First-principles data

HSE06 predicts that Nb3Au2 in I4/mmm (+2.4% biaxial strain parallel to (001), zero out-of-plane strain) has a DOS near E_F (about ±0.2 eV) of 0.528 states/eV per atom, a strain energy E_s of 25.60 meV/atom and a mean in-plane stress (negative in compression) of 9.181 GPa. PET-MAD-S 1.6 (machine-learned potential) gives Li2O in P42/mnm (uniaxial ε_[100] = +1.5%, ε_⊥ = 0) a strain energy E_s of 0.576 meV/atom and a uniaxial stress (tension positive) of 1.349 GPa. HSE06 predicts that Sr2AlVO6 in Fm-3m has a calculated smallest valence-to-conduction band gap at the same k-point of 2.745 eV. MACE-MPA-0 (machine-learned potential) predicts that Al2AsSb in P3m1 has a G_Hill of 28.74 GPa, a Hill Young's modulus E_H of 74.53 GPa, a C11 of 97.31 GPa, a C12 of 41.94 GPa, a C13 of 38.01 GPa and a C33 of 121.1 GPa. r²SCAN+D4 gives Cs2SrCdCl6 in Fm-3m an average volume per atom of 32.1 Å3/atom. r²SCAN predicts that KLiO in P4/nmm has a ΔE_f of -1.56 eV/atom. r²SCAN predicts that Mg2Sn3O8 in C2/m has a static dielectric constant of 9.0. OFR2 predicts that TaWCoRu5 in Immm has a ΔE_f of -0.08 eV/atom. PET-OMat-S (machine-learned potential) gives NiCu2Al in P4/mmm a minimum optical phonon frequency ω_min at the Γ point (imaginary modes negative) of 166.0 1/cm. r²SCAN predicts that CaAg5 in F-43m has a minimum optical phonon frequency ω_min at the Γ point (imaginary modes negative) of 45.74 1/cm. PBEsol+D3(BJ) predicts that Sn3H12GaN in R3m has an effective mass of electrons of 0.52 m0. PBEsol predicts that Ca3Zn3S4Te2 in P3m1 has a ΔE_f of -1.00 eV/atom. PBEsol gives KNa3S2 in P-4m2 a G_Hill of 11.07 GPa, a Hill Young's modulus E_H of 29.09 GPa, a C11 of 43.70 GPa, a C12 of 19.57 GPa and a C13 of 15.03 GPa. rVV10 predicts that LiTeO3F in C2/m has a highest zone-center phonon frequency of the computed cell of 818.8 1/cm. r²SCAN-L gives ScZrAl4 in F-43m a DOS near E_F (about ±0.2 eV) of 0.386 states/eV per atom. GFN1-xTB (tight binding) gives InGaAsP in P-4m2 (+1.5% axial strain in the [001] direction) a minimum optical phonon frequency ω_min at the Γ point (imaginary modes negative) of 32.78 1/cm. PBEsol gives Mg4Ag3In in P4/mmm an average volume per atom of 18.7 Å3/atom. EAM (force field) predicts that CoFe2Cu2 in P2/m has a G_Hill of 41.25 GPa, a Hill Young's modulus E_H of 111.9 GPa, a highest zone-center phonon frequency of the computed cell of 284.4 1/cm, a ν (Hill average) of 0.356, a speed of sound (longitudinal, polycrystalline) of 4.684 km s⁻¹ and an isotropic aggregate V_S of 2.216 km s⁻¹. r²SCAN gives TlIn4Br3I2 in C2/m a crystal density of 4.920 g/cc, an average nearest-neighbor distance ⟨d_NN⟩ of 3.224 Å, a cell parameter a of 17.06 Å, a lattice parameter b of 4.744 Å, a c of 11.98 Å and a lattice angle β of the conventional cell of 126.3 degrees. HSE06 gives Mg2Zn3STe4 in R3m a calculated smallest valence-to-conduction band gap at the same k-point of 2.128 eV. r²SCAN gives Ca2Ni3As in R-3m a minimum optical phonon frequency ω_min at the Γ point (imaginary modes negative) of 106.7 1/cm. GW (G0W0@r²SCAN) gives Ti4IrRh3Sb4 in P-43m a calculated E_g of 1.24 eV. r²SCAN+D3(BJ) gives 1T-SnS2 (uniaxial ε_[11-20] = +2.4%, ε_⊥ = 0) an average nearest-neighbor distance ⟨d_NN⟩ of 2.562 Å, a shortest S–neighbor distance in the first coordination shell of 2.562 Å and a maximum first-shell bond length around sulfur of 2.592 Å. rMS-RPBEl gives CaS2 in I4/mcm an effective mass of electrons of 0.56 m0. LDA gives Pt2LiB in P-3m1 a calculated E_g of 0.00 eV. PBEsol gives SrSn2As2 in C2/m a calculated E_g of 0.00 eV. HSE06 predicts that Ba6MgZnSe8 in R32 has a crystal density of 4.852 g/cc, an average nearest-neighbor distance ⟨d_NN⟩ of 2.874 Å, a cell parameter a of 9.658 Å, a c of 19.64 Å and a Se-site bond distance averaged over the first neighbor shell of 3.050 Å. OFR2 gives ZrV4W in F-43m (pressurized to 3 GPa) an average volume per atom of 14.8 Å3/atom. HSE06 predicts that BaAsO3 in R3m (remark: without LO-TO splitting) has a top zone-centre optical mode of 845 1/cm. vdW-DF2 gives CaMn2O8 in P-3m1 an average volume per atom of 15.7 Å3/atom. LDA predicts that HfCuAl5 in P4/mmm has a calculated E_g of 0.00 eV. r²SCAN predicts that Al2B3P5 in Imm2 has a G_Hill of 95.79 GPa, a Hill Young's modulus E_H of 228.4 GPa, a ν (Hill average) of 0.192, an empirical-model Hv of 14.46 GPa and a speed of sound (longitudinal, polycrystalline) of 9.633 km s⁻¹.